compound & space group & case & functional & remark & result \\
\hline
NiV2O6 & Amm2 & (010) surface, 5.3 Å film & HSEsol & - & net spin moment 0.2 μB/atom \\
Al6 In1 Sb7 & R3m & V$_{Al}$ (q = 0) defect (site 6 of 6), supercell size: 42 atoms & r2SCAN+D3(BJ)-ATM & doubtful: the moment doesn't fit the electron count, so bands are partly filled on this k-mesh & cell spin magnetic moment 1.608 μB; largest on-site spin moment 0.189 μB \\
Sn1 Ti2 & P6$_{3}$/mmc & Bi$_{Sn}$ defect, 1/12 substitution & rMS-RPBEl & doubtful: it includes the strain energy of another functional's geometry & substitution energy 0.9 eV \\
Ag2 Au1 Se4 Si1 & I$\bar{4}$2m & (100) surface plane, 14.4 Å thick film & GGA-PBEsol & - & calculated energy band gap 0.0 eV \\